1. B at a (11-24)[1-100] STGB in hcp Ru, interstitial site, solute coverage 1.55 atoms/nm²: r2SCAN shortest B-Ru contact 2.16 Å, Bader charge on the boron solute -0.15 e, increase in normal expansion over the pure, solute-free grain boundary 0.05 Å